Formula; Space group; System; observed; Method; Result
PtRbCsCl6; F-43m; -; -; DFT (r2SCAN); energy of mixing from Cs2PtCl6 and Rb2PtCl6 in the Fm-3m structure 3.309 meV/atom
ScAlO3 (scandium orthoaluminate); R3c; -; "ScAlO3 (Pnma): transverse speed of sound = 4.86 km/s (polycrystal, bulk density 4.15 g/cm3); ScAlO3 (perovskite, Pnma): longitudinal speed of sound = 10.08 km/s (isotropic aggregate value)"; DFT (PBE); "elastic constant C13 91.12 GPa; elastic constant C33 249.8 GPa; elastic constant C44 95.61 GPa; Poisson's ratio (Hill average) 0.269; longitudinal speed of sound in a polycrystal 8.859 km/s; transverse speed of sound in a polycrystal 4.979 km/s"
rock-salt RbF; Fm-3m; neutral Rb vacancy, 32-atom cell, Rb-rich; -; DFT (PBEsol); formation energy 5.68 eV
Cu2Sb-type MnAlGe; P4/nmm; (100) surface, 7.7 Å film; -; DFT (PBEsol); surface energy 1.64 J/m2
Al3Mg2La; P6/mmm; gold substitutional on magnesium (AuMg), 1 out of 12; -; DFT (PBEsol); substitution energy -1.43 eV
BiSbOS2; -; 2D sheet; -; SevenNet-l3i5 (machine-learned potential); formation energy -0.59 eV/atom
ZrHfSe4; C2/m; 2D sheet, 1 layer thick; -; DFT (LDA); electron affinity 5.42 eV
Sc3GaO6; R-3; cadmium substitutional on scandium (CdSc) (site 1 of 2), 1 out of 12; -; DFT (PBE); "net spin moment of the cell 1 μB; largest spin moment on one atom 0.092 μB"
In2NP; P3m1; (11-20) face, 5.8 Å slab; -; HSE03; electron affinity 4.48 eV
Cr12CdHgGe2; Fm-3; -; -; PET-OMat-S (machine-learned potential); volume 12.9 Å³/atom
Al4TeSe2S; P3m1; neutral sulfur vacancy defect (VS), supercell size: 32 atoms; -; HSE06@PBE; "theoretical widest gap near the Fermi level 0.759 eV; theoretical gap between filled and empty levels 0.759 eV"
lonsdaleite elemental silicon; -; (10-10) face, H-passivated thin film, t = 10.0 Å; -; revTPSS; ionization potential 4.64 eV